According to LAK on r2SCAN geometries, an O atom (bonded to 1 In, 1 Ga and 2 Zn; 2.53 Å from the defect) at an O vacancy holding one H (charge +1; as H on metal; the missing O was bonded to 2 Ga and 1 Zn; nearest metals Ga at 1.8 Å, Zn at 2.0 Å, Ga at 2.7 Å, Zn at 3.1 Å and Zn at 3.6 Å) in low-density non-crystalline InGaZnO₄ (mass density 5.24 g/cm³) (remark: such values missed their lab check; a learned potential made the glass; the sign means little, as η is near 1) has a C_Q (e²qQ/h) of ¹⁷O of -0.99 MHz.